Calculated properties

1. dicobalt nitride, (100)-oriented slab, about 8 Å thick, with Cu for the outermost Co: HSE06 D(E) averaged from about 0.2 eV below to about 0.2 eV above EF 0.513 states/eV per atom
2. MnAsSe [P21/c], (001) slab, 8.0 Å film: LDA D(E) averaged from about 0.2 eV below to about 0.2 eV above EF 0.626 states/eV per atom, spin polarization near EF -20.50 %, largest local spin magnetic moment μ_spin 2.428 μB
3. PdGaAl [I4mm], (100) slab, 8.3 Å film: HSE06 D(E) averaged from about 0.2 eV below to about 0.2 eV above EF 0.226 states/eV per atom
4. WMo2Ge4Si2 [Fmm2], (110) slab, 8.0 Å film: r²SCAN D(E) averaged from about 0.2 eV below to about 0.2 eV above EF 0.447 states/eV per atom
5. Pd3PtGe2 [C2/c], (001) slab, 5.7 Å film: r²SCAN D(E) averaged from about 0.2 eV below to about 0.2 eV above EF 0.484 states/eV per atom
6. tellurium [Pm-3m], (001) slab, 6.5 Å film: LDA (remark: doubtful) D(E) averaged from about 0.2 eV below to about 0.2 eV above EF 0.700 states/eV per atom
7. MgRuGa, (110)-oriented slab, about 14 Å thick: HISS D(E) averaged from about 0.2 eV below to about 0.2 eV above EF 0.324 states/eV per atom
8. AgAl8 [I4/mmm], (001) slab, 8.0 Å film: TM D(E) averaged from about 0.2 eV below to about 0.2 eV above EF 0.466 states/eV per atom
9. TaAu5 [C2/m], (110) surface, 8.3 Å film: r²SCAN D(E) averaged from about 0.2 eV below to about 0.2 eV above EF 0.480 states/eV per atom
10. LaAgSb2 [P4/nmm], (100) slab, 6.6 Å film: r²SCAN (remark: doubtful) D(E) averaged from about 0.2 eV below to about 0.2 eV above EF 0.546 states/eV per atom
11. V4AgTe8 [F-43m], (001) slab, 16.3 Å film: LDA D(E) averaged from about 0.2 eV below to about 0.2 eV above EF 0.637 states/eV per atom, spin polarization near EF 47.22 %, largest local spin magnetic moment μ_spin 1.577 μB
12. Ti3AlO [Cmcm], (110) slab, 5.8 Å film: r2SCAN+D3(BJ) D(E) averaged from about 0.2 eV below to about 0.2 eV above EF 0.952 states/eV per atom
13. Co3Cu5 [R-3m]: r²SCAN D(E) averaged from about 0.2 eV below to about 0.2 eV above EF 0.464 states/eV per atom, spin polarization near EF -40.90 %, largest local spin magnetic moment μ_spin 1.926 μB
14. IrCo [P-3m1], (10-11) slab, 8.8 Å film: HSE06 D(E) averaged from about 0.2 eV below to about 0.2 eV above EF 0.476 states/eV per atom, spin polarization near EF 7.65 %, largest local spin magnetic moment μ_spin 2.226 μB
15. LaCo2SiP [I4mm], (100) surface, 3.9 Å film: PBEsol D(E) averaged from about 0.2 eV below to about 0.2 eV above EF 0.563 states/eV per atom, largest local spin magnetic moment μ_spin 0.000 μB
16. Ni2CuAl [Pmmm], (110) slab, 10.3 Å film: r²SCAN D(E) averaged from about 0.2 eV below to about 0.2 eV above EF 0.399 states/eV per atom
17. CaY2Au3 [P4/mmm], (101) slab, 10.1 Å film: HSE06 D(E) averaged from about 0.2 eV below to about 0.2 eV above EF 0.595 states/eV per atom
18. CV2, (110)-oriented slab, about 7 Å thick: r²SCAN D(E) averaged from about 0.2 eV below to about 0.2 eV above EF 0.811 states/eV per atom
19. RhPt3In [Cmcm], (001) slab, 5.9 Å film: PBEsol (remark: doubtful) D(E) averaged from about 0.2 eV below to about 0.2 eV above EF 1.217 states/eV per atom
20. MgCo3Al2 [P4/mmm]: PBEsol D(E) averaged from about 0.2 eV below to about 0.2 eV above EF 0.465 states/eV per atom, G_VRH 106.2 GPa, Young's modulus (Voigt–Reuss–Hill average) 258.9 GPa, stiffness matrix element C11 272.2 GPa, stiffness matrix element C12 101.1 GPa, stiffness matrix element C13 97.59 GPa
21. SrAl, (10-10)-oriented slab, about 12 Å thick, with Zn for the outermost Al: HISS+SOC D(E) averaged from about 0.2 eV below to about 0.2 eV above EF 0.664 states/eV per atom
22. Co [Fm-3m], (111) surface, 8.0 Å film: PBEsol D(E) averaged from about 0.2 eV below to about 0.2 eV above EF 0.786 states/eV per atom, spin polarization near EF -61.75 %, largest local spin magnetic moment μ_spin 1.710 μB, orbital magnetic moment of the most magnetic element 0.072 μB
23. Ca2Ni2Zn [Immm], (100) surface, 4.1 Å film: rev-vdW-DF2 D(E) averaged from about 0.2 eV below to about 0.2 eV above EF 0.556 states/eV per atom
24. Pd3Al [I4/mcm], (101) slab, 4.4 Å film: r2SCAN+SOC D(E) averaged from about 0.2 eV below to about 0.2 eV above EF 0.498 states/eV per atom
25. CsCuF3 [P4/mbm], (100) slab, 12.9 Å film: PBEsol+D3 D(E) averaged from about 0.2 eV below to about 0.2 eV above EF 0.222 states/eV per atom, spin polarization near EF 0.49 %, largest local spin magnetic moment μ_spin 0.027 μB
26. rutile iridium oxide, (100) slab, 9.0 Å film: PBEsol D(E) averaged from about 0.2 eV below to about 0.2 eV above EF 0.717 states/eV per atom
27. InGa3N2Sb2 [R3m]: r2SCAN+D4 D(E) averaged from about 0.2 eV below to about 0.2 eV above EF 0.192 states/eV per atom
28. NbV2Mo [P4/mmm]: HSE12 D(E) averaged from about 0.2 eV below to about 0.2 eV above EF 1.037 states/eV per atom, average vF 5.134 10⁵ m/s
29. PtCoGe, (010)-oriented slab, about 9 Å thick (on the ordered crystal's own axes): r²SCAN D(E) averaged from about 0.2 eV below to about 0.2 eV above EF 0.790 states/eV per atom
30. PtSeTe [P21/m]: LDA+SOC D(E) averaged from about 0.2 eV below to about 0.2 eV above EF 0.366 states/eV per atom
31. Li2CuSn2, (001) film, about 10 Å thick: PBEsol D(E) averaged from about 0.2 eV below to about 0.2 eV above EF 0.512 states/eV per atom
32. VMoN2 [P-6m2], (11-20) slab, 7.0 Å film: EV93 D(E) averaged from about 0.2 eV below to about 0.2 eV above EF 0.574 states/eV per atom